Computed values

compound & symmetry & functional & volume [Å³/atom] \\
\hline
tetragonal Li$_{4}$CuGa$_{2}$SbS$_{8}$ & P$\bar{4}$2m, #111 & PBE0 & 20.2 \\